First-principles data

## bare Ru(0001), NH3 adsorbed on a full inhibitor layer of (dimethylamino)trimethylsilane (bound by SiMe3(NMe2) → SiC5H14N* + ½ H2; 1.9 per nm²), 1.57 nm² cell
r²SCAN+rVV10 results
remark: this method missed its lab check on layers' densities and losses
molecular adsorption energy, E(surface + molecule) − E(surface) − E(molecule): -0.83 eV

## YAl$_3$N$_4$ (yttrium aluminum nitride) (space group Cm), Cr-on-Y substitution, alloy with ordered site occupancies
HSE06 results
remark: this method missed its lab check on levels
emission bandwidth at 300 K for hole capture by a center of charge 0: 0.63 eV